DFT results

Ta₂SiC in #194
functional: DFT (r2SCAN)
bulk modulus B_0: 237 GPa

Y2ScSe3 in Immm
functional: DFT (r2SCAN)
bulk modulus B_0: 85 GPa

ScHfSn in #129
functional: DFT (r2SCAN)
bulk modulus B_0: 88 GPa

C₁₆H₆CuN₈ in #2
functional: r²SCAN+rVV10
bulk modulus B_0: 13 GPa